Calculations on Ga substituting for In in Al3InN4 (space group P-43m) (1 in 4) with PBE yield a substitution energy of -1.57 eV.

Calculations on a nanosheet of 2H-WTe₂ (thickness of 3 layers) with HSE06@PBE yield a calculated smallest direct gap of 1.559 eV.

With r²SCAN, we obtain for a Ni-on-Li substitution (Ni_Li) in LiMnF₃ (space group No. 148) (1-in-8 replacement) an a-axis length of 5.275 angstrom, a unit-cell parameter c of 13.88 angstrom, an average nearest-neighbor distance at the 6-coordinate dopant site of 2.161 angstrom and a change in average atomic volume of 1.910 %.

With r²SCAN, we obtain for ZnAl₂O₄ spinel (space group No. 227) a calculated largest eigenvalue gap in the neighborhood of the Fermi level of 4.777 eV and a calculated E_LUMO − E_HOMO of 4.777 eV.

With PBEsol, we obtain for Ni substituting for Fe in ilmenite TiFeO3 (space group R-3) (1 in 8) (remark: doubtful) a N(E) within ~0.4 eV of EF of 0.381 states/eV per atom, a spin polarisation near the Fermi level of -99.59 % and a total magnetic moment per cell of 30 μ_B.

With PBE+D3(BJ), we obtain for ordered Zn₀.₅Cd₀.₅CO₃ (space group No. 148) an atomic volume of 10.6 Å³ per atom.

With PBE, we obtain for Co₅Cu (space group No. 8) an a-axis length of 9.216 angstrom, a b-axis length of 2.512 angstrom, a unit-cell parameter c of 5.926 angstrom, a theoretical density of 8.991 g/cc, an average nearest-neighbour interatomic distance of 2.463 angstrom and an interaxial angle β in the conventional cell of 105.3 degrees.

With PBE, we obtain for the ordered Ga₀.₅Al₀.₅As₀.₅Sb₀.₅(11-20) surface (space group No. 160) (8.4 Å thin film) an E_surf of 0.50 J/m2.

Calculations on Co₂Ni₂Cu (space group No. 71) with EAM (force field) yield an atomic volume of 11.2 Å³ per atom.

With LDA, we obtain for a nanosheet of ordered BiSbSe₁.₅Te₀.₅S (space group No. 6) (thickness of 2 layers) (remark: doubtful) an IP of 5.69 eV.

With r²SCAN, we obtain for the ordered Mg₀.₅Zn₀.₅O(11-20) surface (space group No. 156) (4.9 Å thin film) an IP of 5.78 eV.

Calculations on the TaVP₂(100) surface (space group No. 44) (4.8 Å thin film) with MACE-MPA-0 (machine-learned potential) yield an E_surf of 2.31 J/m2.